Formula	Space group	Case	Functional	Remark	Isotropic ¹⁷O hyperfine coupling a [MHz]	Axial ¹⁷O hyperfine coupling b (A∥ = a + 2b) [MHz]	Quadrupole coupling eQVzz/h of ¹⁷O [MHz]	Field-gradient asymmetry η	Net spin on the atom (in its Voronoi cell) [electrons]	Net s spin on the atom (in its PAW sphere) [electrons]
hafnium oxide	Pca2₁	Mg dopant on a Hf site adjacent to a Ta dopant on a Hf site, charge 0, spin 1/2, about C1 symmetry, nucleus: O with 1 Mg at 2.10 Å and 2 Hf at 2.24 Å, with the most spin	HSE06	this charge is never the stable one; the electron may be partly the host's own	-47.9	-126	-14.4	0.07	0.850	0.012